Simulation summary

Formula & Case & Theory & Remark & Net Hf growth per cycle (100 °C) [atoms/nm²] & Net Si growth per cycle (100 °C) [atoms/nm²] & Net Hf growth per cycle (200 °C) [atoms/nm²] & Net Si growth per cycle (200 °C) [atoms/nm²] & Net Hf growth per cycle (300 °C) [atoms/nm²] & Net Si growth per cycle (300 °C) [atoms/nm²] \\
\hline
thermal ALD of HfSi on Si-terminated HfSi(210) (axes b < c < a) from Hf(CH3O)(MeCp)2(CH3), then SiH4 & doses: 10 Pa for 2 s then 100 Pa for 10 s, with 5 s purges & a mean-field microkinetic model on r2SCAN+rVV10//rev-vdW-DF2 (worse than guessing on published processes) & this model missed its lab check; the model has no sink for the precursor's carbon, so any that stays limits growth; no growth of HfSi, with solid SiC favoured; that may be false, as this functional puts deposition too far uphill & 0.00 & 0.00 & 0.00 & 0.00 & 0.00 & 0.00 \\